{"formula": "ZrAlSb", "sg": "P4/nmm", "case": "(001) surface", "xc": "PET-MAD (on structures that it relaxed, not DFT)", "energy barrier for dissociating gaseous H2 on the surface from a machine learning force field (MLFF), with structures optimised by the same model [eV]": 1.48, "activation energy for H2* dissociation (ML potential energies and geometries) [eV]": 1.65}
{"formula": "TmCuAs2 (thulium copper arsenide)", "sg": "I4/mmm", "case": "(114) face", "xc": "PET-MAD, on structures that it relaxed and DFT didn't", "remark": "on (114), nearest to Cu", "energy barrier for dissociating gaseous H2 on the surface from a machine learning force field (MLFF), with structures optimised by the same model [eV]": 0.38, "activation energy for H2* dissociation (ML potential energies and geometries) [eV]": 0.54, "MLIP transition-state energy for H2 dissociation on MLIP-relaxed structures [eV]": 0.38}
{"formula": "ReAlSi", "sg": "I4mm", "case": "(110) surface", "xc": "PET-MAD (on structures that it relaxed, not DFT)", "energy barrier for dissociating gaseous H2 on the surface from a machine learning force field (MLFF), with structures optimised by the same model [eV]": 0.00}